Compound; Space group; Case; Method; Average nearest-neighbour interatomic distance [Å]; Shortest Se–X distance (X in the first shell) [Å]; Maximum first-shell bond length around selenium [Å]
BiSbSeTe2; Cm; +3% biaxial strain in the (001) plane, other dimensions held; PBE+D3(BJ); 2.995; 2.870; 3.139